When a freestanding (111)-oriented HfO2 thin film 3 cation layers thick, cut from the ferroelectric orthorhombic Pca2_1 phase (polar axis c, with 1 × (F⁻ added on the positive face and O replaced by F on the negative face) per 45 Å² cell) is calculated with HSE06 on r2SCAN+rVV10 geometries (remark: not checked against measurements; the k-mesh can miss a band edge), the ionisation energy (polarization's positive face) is 8.31 eV, the ionisation energy (polarization's negative face) is 7.71 eV, the electron affinity (polarization's positive face) is 2.54 eV, the electron affinity (polarization's negative face) is 1.93 eV and the calculated band gap (counting any surface states) is 5.8 eV.